| compound | symmetry | case | theory | remark | result |
|---|---|---|---|---|---|
| SnTi8GeN4O2 | #44 | -2.4% biaxial strain in the (001) plane | HSE | - | density of electronic states g(E) within roughly 0.4 eV on either side of the Fermi level 0.382 states/eV per atom |
| Ir3MnO8 | #166 | +1% uniaxial strain along [11-20] | rev-vdW-DF2 | - | density of electronic states g(E) within roughly 0.4 eV on either side of the Fermi level 0.696 states/eV per atom; spin polarisation in the vicinity of the Fermi level 1.36 %; maximum local spin moment 2.845 μB; E(ε) − E(0) 0.840 meV/atom; uniaxial stress (tension positive) 2.453 GPa |
| Ti2HfN3 | #11 | - | rev-vdW-DF2 | - | density of electronic states g(E) within roughly 0.4 eV on either side of the Fermi level 0.387 states/eV per atom |
| Mo12NbTa | #148 | +1.5% biaxial strain in the (0001) plane | r²SCAN+SOC | - | density of electronic states g(E) within roughly 0.4 eV on either side of the Fermi level 0.520 states/eV per atom |
| MnMg6As2 | #143 | - | mBEEF | - | density of electronic states g(E) within roughly 0.4 eV on either side of the Fermi level 0.458 states/eV per atom; spin polarisation in the vicinity of the Fermi level -22.56 %; maximum local spin moment 4.018 μB |
| In8PdCe2 | #123 | - | vdW-DF2 | - | density of electronic states g(E) within roughly 0.4 eV on either side of the Fermi level 1.241 states/eV per atom; spin polarisation in the vicinity of the Fermi level 42.92 %; maximum local spin moment 0.714 μB |
| Cu4S3 | #141 | - | DFT-LDA | - | density of electronic states g(E) within roughly 0.4 eV on either side of the Fermi level 0.404 states/eV per atom |
| CaYSe2 | P4/mmm | - | r²SCAN | - | density of electronic states g(E) within roughly 0.4 eV on either side of the Fermi level 0.292 states/eV per atom |
| Sn3Cu7Pd2 | #44 | - | GGA-PBEsol | - | density of electronic states g(E) within roughly 0.4 eV on either side of the Fermi level 0.317 states/eV per atom |
| PtTe2 (platinum ditelluride) | #62 | - | v2-sregTM | - | density of electronic states g(E) within roughly 0.4 eV on either side of the Fermi level 0.397 states/eV per atom |
| AuPd2Te6 | #162 | P-31m order with 67% unlike pairs | r²SCAN+SOC | - | density of electronic states g(E) within roughly 0.4 eV on either side of the Fermi level 0.500 states/eV per atom |
| Ti3C2Si | #194 | at 1.5 GPa | DFT-LDA | - | density of electronic states g(E) within roughly 0.4 eV on either side of the Fermi level 0.312 states/eV per atom |
| Sc6Ru4FeCo | P4/mmm | - | DFT-LDA | - | density of electronic states g(E) within roughly 0.4 eV on either side of the Fermi level 0.889 states/eV per atom; spin polarisation in the vicinity of the Fermi level -21.29 %; maximum local spin moment 1.336 μB |
| Ir7Ge3Si | #187 | on the lattice of Pt7Ge3Si | r²SCAN+D3(BJ)-ATM | - | density of electronic states g(E) within roughly 0.4 eV on either side of the Fermi level 0.712 states/eV per atom |
| PtPd3Fe4 | I4/mmm | no spin | rMS-RPBEl | - | density of electronic states g(E) within roughly 0.4 eV on either side of the Fermi level 1.893 states/eV per atom |
| AlAg3La2 | #69 | +2.25% shear strain between [001] and [010] | MS-PBEl | - | density of electronic states g(E) within roughly 0.4 eV on either side of the Fermi level 0.771 states/eV per atom |
| Nb5Ba2O9 | #123 | +1% biaxial strain in the (001) plane | r²SCAN | - | density of electronic states g(E) within roughly 0.4 eV on either side of the Fermi level 0.178 states/eV per atom; E(ε) − E(0) 3.561 meV/atom; mean in-plane stress (negative in compression) 4.191 GPa |
| GaP5 | #9 | at 6 GPa | SOGGA | - | density of electronic states g(E) within roughly 0.4 eV on either side of the Fermi level 0.254 states/eV per atom |
| ZnPt2Fe | #47 | spins 120° spiral | DFT-LDA | - | density of electronic states g(E) within roughly 0.4 eV on either side of the Fermi level 0.906 states/eV per atom; maximum local spin moment 2.941 μB; energy difference E − E(ferromagnetic start) 110.2 meV per Fe atom |
| InAuZr | #215 | - | optB86b-vdW | - | density of electronic states g(E) within roughly 0.4 eV on either side of the Fermi level 0.829 states/eV per atom |
| Ni3PtS6 | #148 | R-3 order with 12% unlike pairs | r²SCAN | - | density of electronic states g(E) within roughly 0.4 eV on either side of the Fermi level 0.558 states/eV per atom; energy difference ΔE with respect to the R3 ordered configuration 9.908 meV/atom |
| Al3Ni2Fe | #123 | - | LAK | - | density of electronic states g(E) within roughly 0.4 eV on either side of the Fermi level 0.422 states/eV per atom |
| Ni6Fe5Si | #12 | - | GGA-PBEsol | - | density of electronic states g(E) within roughly 0.4 eV on either side of the Fermi level 0.841 states/eV per atom; spin polarisation in the vicinity of the Fermi level -29.41 %; maximum local spin moment 2.440 μB |
| Pb3VHfS10 | #156 | - | rev-vdW-DF2 | - | density of electronic states g(E) within roughly 0.4 eV on either side of the Fermi level 0.467 states/eV per atom; maximum local spin moment 0.000 μB |
| Ba6Re2N6O | R-3 | - | DFT-LDA | - | density of electronic states g(E) within roughly 0.4 eV on either side of the Fermi level 0.558 states/eV per atom; maximum local spin moment 0.000 μB |
| TiPdGe | Pnma | +1% uniaxial strain along [001], other dimensions held | BEEF-vdW | doubtful: the average over energy may be far from the value at the Fermi level itself, and can even change the other way | density of electronic states g(E) within roughly 0.4 eV on either side of the Fermi level 0.516 states/eV per atom |
| Al8Fe4La | #139 | -1.5% biaxial strain in the (001) plane | r²SCAN+rVV10 | - | density of electronic states g(E) within roughly 0.4 eV on either side of the Fermi level 0.508 states/eV per atom; spin polarisation in the vicinity of the Fermi level -41.65 %; maximum local spin moment 1.984 μB |
| TaTiSi4 | P2/c | +1.5% biaxial strain in the (100) plane, other dimensions held | r²SCAN+SOC | - | density of electronic states g(E) within roughly 0.4 eV on either side of the Fermi level 0.286 states/eV per atom |
| Ga4Al3N4As3 | #44 | on the lattice of Al3Ga4N4P3 | GGA-PBEsol | - | density of electronic states g(E) within roughly 0.4 eV on either side of the Fermi level 0.110 states/eV per atom |
| UAu2Sn | R-3m | +2.25% uniaxial strain along [1-100], other dimensions held | GGA-PBEsol | - | density of electronic states g(E) within roughly 0.4 eV on either side of the Fermi level 1.750 states/eV per atom; maximum local spin moment 2.081 μB; E(ε) − E(0) 5.228 meV/atom; uniaxial stress (tension positive) 3.161 GPa |
| TiPt3S8 | P-3m1 | - | rev-vdW-DF2 | - | density of electronic states g(E) within roughly 0.4 eV on either side of the Fermi level 0.207 states/eV per atom |
| CoNb | #62 | - | MS-PBEl | - | density of electronic states g(E) within roughly 0.4 eV on either side of the Fermi level 1.005 states/eV per atom |